Computed values

compound	symmetry	system	functional	result
Ag3 Ni1 S8 Sb3	#166	-	r²SCAN	volume 20.7 Å³/atom
Au4 Ba2 Sr5	#12	-	r²SCAN	formation energy -0.60 eV per atom
C<sub>4</sub>H<sub>6</sub>N<sub>2</sub>OS	#19	-	HSE	computed band gap E<sub>g</sub> 4.94 eV
La2Pd4GaP3	P-4m2	-	r²SCAN	width of the hyperbolic region 0.00 eV; average interband contribution to Im(ε) in the 800–2500 nm range 25
F11 O1 V3	#2	-	r2SCAN+U+rVV10	nearest-neighbour V–O distance 1.60 angstrom; nearest-neighbour V–F distance 1.73 angstrom
Ca1 Cu3 O4	#223	-	r²SCAN	formation energy -1.40 eV per atom
CrTa2F12	P-1	-	r2SCAN+U+rVV10	magnitude of e²qQ/h at the Ta site 910 MHz; highest nuclear quadrupole resonance frequency of tantalum 192 MHz
Pt3 Sn1 Y4	#25	119Sn Mössbauer spectrum	r²SCAN	isomeric shift of Sn referred to CaSnO<sub>3</sub> or SnO<sub>2</sub> 1.84 mm/s; nuclear quadrupole splitting of Sn -0.30 mm/s; EFG tensor eigenvalue V<sub>zz</sub> for Sn 3.35 ×10²¹ V/m²; asymmetry parameter η of the Sn EFG tensor 0.68
ZnSiSb2	I-42d	-	r2SCAN+rVV10	effective hole mass parallel to the ab plane 0.28 m₀; hole effective mass along the c axis 0.24 m₀
Al2 Mn1 Ru1	#123	-	r²SCAN	computed band gap E<sub>g</sub> 0.00 eV
Au3InGa7	R-3c	-	r²SCAN	CIELAB lightness 90; a* value 0.00; CIELAB yellow-blue coordinate b* 2; metric chroma C*<sub>ab</sub> 2
LuCu3Al2	Cmmm	-	r²SCAN	real part of the dielectric function at 633 nm -2.5; imaginary permittivity ε″ at 633 nm 14